Sr3CaSO3 (Pm-3m) was studied in HSE06, where its highest Γ-point phonon frequency of the simulation cell equals 358.2 cm-1. the beryllium cadmium zinc telluride BeCd2Zn2Te5 (R3m, no. 160) (using the BeHg2Zn2Te5 cell parameters) was studied in r2SCAN (remark: without LO-TO splitting), where its highest-frequency Γ mode without LO–TO splitting equals 466 cm-1. the lithium sodium bismuth bromide LiNa2BiBr6 (R3, no. 146) was studied in PBEsol+D3(BJ), where its electron band mass equals 0.98 m₀. L12 AgPt3 (Pm-3m, no. 221) (-1.6% uniaxial strain parallel to [001]) was studied in EAM (force field), where its lowest q = 0 optical phonon frequency ν_opt (minus sign if imaginary) equals 99.86 cm-1. Within LC-ωPBE, InHg2AgTe3Se (Cm, no. 8) is found to have a cell volume per atom of 31.4 Å³/atom. Within HISS, In3Ga5Se5S3 (P3m1) (at 2 GPa) is found to have a theoretical energy band gap of 1.88 eV. Y2LaGaN (P4/mmm) was studied in PBEsol (remark: without LO-TO splitting), where its highest-frequency Γ mode without LO–TO splitting equals 405 cm-1. the vanadium boride VB2 (R-3m, no. 166) was studied in mBEEF, where its theoretical energy band gap equals 0.00 eV. When VB2 (P6/mmm) is measured, the band gap is 0 eV (a metal, no gap). intermetallic TiAuZn2 (P4/mmm, no. 123) was studied in SevenNet-0 (machine-learned potential), where its ΔHf equals -0.32 eV/atom. Sr2SeTe (P4/mmm, no. 123) was studied in SevenNet-l3i5 (machine-learned potential), where its cell volume per atom equals 34.7 Å³/atom. InPS (P21/m, no. 11) was studied in PBEsol, where its mean distance d_avg of the 3 nearest atoms from the P site equals 2.406 angstrom. Within PBEsol, YCdRbBr3Cl3 (P1, no. 1) is found to have an electron band mass of 0.61 m₀. Within r2SCAN, the vanadium niobium nitride VNb2N3 (Cm, no. 8) (using the TaNb2N3 cell parameters) is found to have a mean density of states in a window of roughly ±0.2 eV centred on EF of 0.112 states/eV per atom. Within MACE-MPA-0 (machine-learned potential), intermetallic Mn2NiPt9 (P-3m1, no. 164) is found to have a G_VRH of 83.74 GPa, a Hill-averaged Young's modulus of 224.6 GPa, a highest Γ-point phonon frequency of the simulation cell of 193.5 cm-1, a ΔH_mix relative to MnPt3 (Pm-3m) and NiPt3 (Pm-3m) of 8.676 meV atom⁻¹, a Poisson's ratio (Hill) of 0.341 and an isotropic aggregate VP of 4.422 km s⁻¹. Within r2SCAN, Al6NP5 (Pmm2, no. 25) (remark: without LO-TO splitting) is found to have a highest-frequency Γ mode without LO–TO splitting of 654 cm-1. intermetallic Mo2RhCu (Pmmm, no. 47) (using the Mo2RhPt cell parameters) was studied in HSE06, where its mean density of states in a window of roughly ±0.2 eV centred on EF equals 0.572 states/eV per atom and its mean Fermi velocity ⟨vF⟩ equals 5.148 10⁵ m/s. the calcium ruthenium lead oxide CaRuPb2O6 (R-3, no. 148) was studied in BLYP, where its cell volume per atom equals 14.7 Å³/atom. Within PBEsol, Mg4Rb2KCsP4 (I4mm, no. 107) is found to have a direction-averaged hole mass mh (harmonic mean) of 0.735 m₀, a G_VRH of 19.18 GPa, a Hill-averaged Young's modulus of 46.38 GPa, a C11 of 72.37 GPa and a C12 of 8.44 GPa. CuAu-I AlGaAs2 (at p = 4 GPa) was studied in PET-MAD-S 1.6 (machine-learned potential), where its mean phonon thermal conductivity κph at a temperature of 300 K equals 44.01 W m-1 K-1, its κL perpendicular to c at room temperature equals 44.74 W m-1 K-1, its phonon thermal conductivity along the c-axis at room temperature equals 42.57 W m-1 K-1 and its lattice thermal conductivity (κxx + κyy + κzz)/3 at room temperature with one isotope per element equals 44.72 W m-1 K-1. Experiment gives Al0.5Ga0.5As (alloy, F-43m) at ambient pressure a thermal conductivity of 11 W/(m K) (alloy). Hg3S2Se (R3m) was studied in PBEsol, where its ΔHf equals -0.20 eV/atom. Cd2GeSe4 (I-42m) was studied in PBEsol (remark: doubtful), where its direction-averaged hole mass mh (harmonic mean) equals 0.301 m₀. the strontium palladium germanide Sr2Pd3Ge (R-3m, no. 166) was studied in r2SCAN, where its intrinsic resistivity at 300 K equals 24.1 micro-ohm cm. intermetallic Pt7Ni (Fm-3m, no. 225) was studied in r2SCAN+SOC (remark: doubtful), where its net spin moment equals 0.32 Bohr magnetons per atom. HfZrTi2N4 (I4/mmm) was studied in PET-OMAD-S (machine-learned potential), where its G_VRH equals 153.5 GPa, its Hill-averaged Young's modulus equals 386.5 GPa, its C11 equals 573.1 GPa, its C12 equals 116.3 GPa, its C13 equals 111.7 GPa and its C33 equals 581.1 GPa.